DFT results

Within HSE06 hybrid DFT, the AgTbTe2 (100) surface (space group P-421m) (6.9 Å film) (remark: not the ground state) is found to have a VBM depth below vacuum of 5.8 eV. Within evGW0@r2SCAN, the (001) surface of Rb2Te5 (space group C2/m) (5.1 Å film) is found to have a computed minimum direct band gap of 2.423 eV. A (101) slab of AuMgBa (about 12 Å thick (on the ordered crystal's own axes), with Cu for the outermost Au) was studied in BEEF-vdW, where its density of states within about 0.2 eV of the Fermi energy equals 0.762 states/eV per atom. Within r2SCAN meta-GGA, the PtWNb6 (100) surface (space group I4/mmm) (6.9 Å film) is found to have a density of states within about 0.2 eV of the Fermi energy of 1.096 states/eV per atom. A Zn-for-Al substitution (Zn_{Al}) in AlAgZr2 (space group P4/mmm) (1 in 8) was studied in HSE06 hybrid DFT (remark: doubtful: it includes the strain energy of another functional's geometry), where its substitution energy E_sub equals 0.6 eV. Within HSE06 hybrid DFT, the cubic AlNaCs2F6 (110) surface (12.1 Å film) is found to have a computed minimum direct band gap of 7.076 eV. Ni substituting for Ge in TaGe2 (space group P3212) (1 in 18) was studied in HSE06 hybrid DFT, where its substitution energy E_sub equals 0.1 eV. Within r2SCAN+SOC, a Sb-for-Se substitution (Sb_{Se}) (next to 1 Ta and 2 W) in a sheet of WTaS2Se2 (1 in 12) (remark: doubtful) is found to have an E_vac − EF of 5.8 eV. Within r2SCAN+SOC, the SnSrLi2Se4 (100) surface (space group I-42m) (10.5 Å film) (remark: doubtful: it includes the strain energy of another functional's geometry) is found to have a specific surface energy of 0.4 J/m2. Within r2SCAN meta-GGA, KLiMgO2 (space group C2/m) is found to have an effective mass of electrons of 0.46 mₑ. InGa5PAs5 (space group P1) was studied in HSE06 hybrid DFT (remark: doubtful: it includes the strain energy of another functional's geometry), where its mixing enthalpy with respect to Cm Ga6PAs5 and Cm In6PAs5 equals 14.21 meV/atom. Within HSE06 hybrid DFT, the AlCuRhSc (110) surface (space group F-43m) (6.5 Å film) (remark: doubtful: it includes the strain energy of another functional's geometry) is found to have a specific surface energy of 1.4 J/m2. Within r2SCAN meta-GGA, the Mn2ErGe2 (100) surface (space group I4/mmm) (5.8 Å film) (remark: doubtful: the cell isn't fully relaxed) is found to have a density of states within about 0.2 eV of the Fermi energy of 1.091 states/eV per atom, a spin polarisation near the Fermi level of -33.05 % and a max. atomic spin moment ms of 3.889 μB. the VCa3N3 (001) surface (space group Cmcm) (5.0 Å film) was studied in HSE06 hybrid DFT, where its electron affinity (EA) equals 1.7 eV. Within MS-B86bl, In substituting for Mg in MgNi4Sb (space group F-43m) (1 in 4) is found to have a density of states within about 0.4 eV of the Fermi energy of 0.873 states/eV per atom. Within r2SCAN meta-GGA, a Cd-for-Cu substitution (Cd_{Cu}) in Cu2AuPd5 (space group I4/mmm) (12.5% Cd) is found to have a unit-cell edge length a of 5.484 Å, a unit cell dimension c of 7.813 Å, a mean distance between the dopant and its 12 nearest neighbours of 2.797 Å and a lattice volume change on a per-atom basis of 1.484 %. Sc2La5Mg (space group I4mm) was studied in DFT-LDA, where its density of states within about 0.4 eV of the Fermi energy equals 1.339 states/eV per atom. Ru substituting for Sb in Sb2Se2Te (space group R-3m) (1 in 14) was studied in rVV10 (remark: doubtful), where its substitution energy E_sub equals 0.7 eV. Within DFT (PBEsol), Zr4C2TeSe (space group P-6m2) is found to have a softest optical mode frequency at q = 0 (negative if unstable) of 98.03 cm-1. Rb2ZrBr3Cl3 (space group Fmm2) was studied in r2SCAN meta-GGA, where its computed bandgap energy equals 3.2 eV. the In4Ag2RhBa (11-20) surface (space group R-3m) (11.5 Å film) was studied in r2SCAN meta-GGA, where its E_vac − EF equals 3.7 eV. Within DFT (PBEsol), In2Ni6N (space group Fm-3m) is found to have a volume of 12 Å³/atom. GaRhYCa (space group Amm2) was studied in DFT (PBEsol), where its speed of sound (shear waves, polycrystal) equals 2.026 km s⁻¹ and its elastic Debye temperature θD equals 240.0 K. The (10-10) surface of Hf2AlC MAX phase (space group P63/mmc) (5.6 Å film) was studied in HSE06 hybrid DFT (remark: doubtful: it includes the strain energy of another functional's geometry), where its specific surface energy equals 2.5 J/m2.